Computed values

corundum (aluminum oxide), Rh$_{\mathrm{Al}}$, charge +2, spin 1, about C1 symmetry, nucleus: O with 3 Al at 1.91 to 2.08 Å and 1 Rh at 1.94 Å, 1.94 Å from the atom with the most spin by HSE → principal component of A(¹⁷O) with the smallest absolute value -2.22 MHz, principal component of A(¹⁷O) with the second-largest magnitude 5.93 MHz, oxygen-17 hyperfine interaction tensor eigenvalue farthest from zero -10.8 MHz, core contribution to the ¹⁷O Fermi contact term 4.71 MHz
HfO2 (Pca21), La on Hf's site, charge 0, spin 1/2, about C1 symmetry, nucleus: O with 3 Hf at 2.04 to 2.14 Å, 4.55 Å from the atom with the most spin by HSE (remark: a lower, rearranged state exists; the electron may be partly the host's own) → principal component of A(¹⁷O) with the smallest absolute value 0.54 MHz, principal component of A(¹⁷O) with the second-largest magnitude 0.62 MHz, oxygen-17 hyperfine interaction tensor eigenvalue farthest from zero -9.19 MHz, core contribution to the ¹⁷O Fermi contact term 2.65 MHz